Calculated properties

- a-InGaZnO₄ at a low density of 5.24 g/cm³, Zn atom (bonded to 4 O; 3.06 Å from the defect) at an O vacancy holding one H (charge -1; as H on metal; the missing O was bonded to 2 In and 2 Zn; nearest metals In at 1.7 Å, Zn at 1.8 Å, In at 2.1 Å, Zn at 2.3 Å and Ga at 3.4 Å): LAK on r2SCAN geometries (remark: such values missed their lab check; a learned potential made the glass; it may ionize in a larger cell; metals trap two of the electrons, and in HSE06 such forms are almost never as stable as charge +1) quadrupole coupling C_Q of ⁶⁷Zn -10.9 MHz